Calculated properties

the CaMgS2 (10-10) surface in R-3m (slab thickness = 5.6 Å) was studied in PBE+D3 (remark: doubtful: it includes the strain energy of another functional's geometry), where its surface energy σ equals 0.99 J m-2.

Within DFT (LDA), the Al4NiTi (010) surface in Amm2 (slab thickness = 5.9 Å) is found to have a work function φ of 4.17 eV.

A neutral titanium vacancy (VTi) in N4Ti3Zr in Pm-3m (32-atom supercell) was studied in DFT-PBEsol, where its DOS near EF (about ±0.4 eV) equals 0.406 states/eV per atom.

the alpha-lithium metagallate (11-20) surface (slab thickness = 8.7 Å) was studied in HSE06@PBE, where its electron affinity χ equals 2.99 eV.

Within PBE+D3(BJ), a sheet of PbSiCS in R3m (1 layer) is found to have a calculated energy gap of 0.58 eV.

As measured, bulk Nb2O5 (U3O8 type) has a band gap of 3.3 eV. the R-diniobium pentoxide (110) surface in C2/m (slab thickness = 3.7 Å) was studied in DFT-PBE, where its calculated energy gap equals 2.38 eV.

Within DFT-PBE, Fe2Co3 in I4/mmm is found to have a DOS near EF (about ±0.2 eV) of 0.691 states/eV per atom, a spin polarisation near the Fermi level of -58.33 % and a highest spin magnetic moment among all atomic sites of 2.716 μ_B.

The (10-10) surface of CsRbCl2 in P-3m1 (8.0 Å film) was studied in DFT-PBEsol, where its ionization potential equals 6.27 eV.

Within HSE06@PBE, the AlBr4Cl2Cs2In (100) surface in I4/mmm (slab thickness = 7.9 Å) (remark: doubtful: the cells may differ in a second way, such as a distortion that only some of them made, so their differences needn't come from the stated change) is found to have a calculated energy gap of 4.16 eV.

Na2NbO6Ta in R3 was studied in DFT-r2SCAN (remark: doubtful), where its hole effective mass (harmonic mean over directions) equals 4.045 mₑ.

Al2GaLi3S6 in C2 was studied in PBE+D3(BJ), where its density ρ equals 2.520 g/cm3, its mean nearest-neighbour distance equals 2.317 Å, its cell parameter a equals 11.18 Å, its b-axis length equals 5.516 Å, its length of lattice vector c equals 7.358 Å and its β angle of the conventional unit cell equals 101.8 deg.

Within DFT-r2SCAN, the AgIn3Na2S6 (010) surface in C2/m (slab thickness = 11.3 Å) is found to have an electron affinity χ of 3.24 eV.